Task: estimate the PBE0-D3(BJ)//ωB97X-D3(BJ) result for the gas-phase dissociative ionization e⁻ + TiCpMe → TiMe + Cp⁺ + 2 e⁻ (remark: not checked against measurements).
Answer: 0 K thermochemical threshold energy 12.45 eV

Task: estimate the r2SCAN-D4//ωB97X-D3(BJ) result for F⁻ production by DEA to gas-phase SiFCl₂ with SiCl₂ as the neutral fragment (remark: not checked against measurements).
Answer: 0 K thermochemical threshold energy 1.60 eV

Q: What does CCSD(T)//ωB97X-D3(BJ) give for the gas-phase dissociative electron attachment e⁻ + BMe2(NH2) → BMe(NH2)⁻ + CH3 (remark: not checked against measurements)?
A: The 0 K thermochemical threshold energy is 4.30 eV.

Task: estimate the r2SCAN-D4//ωB97X-D3(BJ) result for the dissociative (e,2e) ionization of gas-phase Mo(CO)₃(PH₃) to PH₃⁺ and neutral Mo(CO)₃ (remark: not checked against measurements).
Answer: 0 K thermochemical threshold energy 10.96 eV

Task: estimate the PBE0-D3(BJ)//ωB97X-D3(BJ) result for the gas-phase dipolar dissociation e⁻ + CrS → Cr⁺ + S⁻ + e⁻ (remark: not checked against measurements).
Answer: 0 K thermochemical threshold energy 8.08 eV

Task: estimate the ωB97M-V//ωB97X-D3(BJ) result for the gas-phase dissociative electron attachment e⁻ + SnMe3(SiCl3) → SnMe2(SiCl3)⁻ + CH3 (remark: not checked against measurements).
Answer: 0 K thermochemical threshold energy 0.30 eV

Q: What does r2SCAN-D4//ωB97X-D3(BJ) give for the gas-phase ion-pair formation e⁻ + TeO2Cl2 → TeO2Cl⁺ (rearranged) + Cl⁻ + e⁻ (remark: not checked against measurements)?
A: The 0 K thermochemical threshold energy is 8.24 eV.

Q: What does ωB97M-V//ωB97X-D3(BJ) give for the gas-phase dissociative ionization e⁻ + InCl3(OMe2) → InCl3 + Me2O⁺ + 2 e⁻ (remark: not checked against measurements)?
A: The 0 K thermochemical threshold energy is 10.78 eV.

Task: estimate the ωB97M-V//ωB97X-D3(BJ) result for the Br-loss channel forming WCl₃⁻ in DEA to gaseous WCl₃Br (remark: not checked against measurements).
Answer: 0 K thermochemical threshold energy 1.26 eV

Q: What does PBE0-D3(BJ)//ωB97X-D3(BJ) give for the gas-phase dissociative electron attachment e⁻ + Zr(SiCl3)Cl3 → ZrCl3⁻ + SiCl3 (remark: not checked against measurements; a ground state's spin is unsure)?
A: The 0 K thermochemical threshold energy is 1.13 eV.

Q: What does r2SCAN-D4//ωB97X-D3(BJ) give for the gas-phase dissociative ionization e⁻ + AlHEt → AlH + C2H5⁺ + 2 e⁻ (remark: not checked against measurements)?
A: The 0 K thermochemical threshold energy is 10.12 eV.

Task: estimate the ωB97M-V//ωB97X-D3(BJ) result for the gas-phase dissociative electron attachment e⁻ + n-C3F7OCF=CF2 → CF2CFOCF2CF2⁻ + CF3 (parent molecule: perfluoro(propyl vinyl ether)) (remark: not checked against measurements).
Answer: 0 K thermochemical threshold energy 1.90 eV